Calculated properties

crystal  space group  theory  adsorption energy of H by RPBE [eV]  adsorption energy of S by RPBE [eV]  adsorption energy of H less that of S by RPBE [eV]
Ca$_2$Pd$_4$Ga$_3$ (0 2 1) surface  Cmce  RPBE  -0.27  -1.531  1.26